crystal	space group	method	calculated band-gap energy [eV]
TaAu3	Pmmm	DFT (PBEsol)	0.00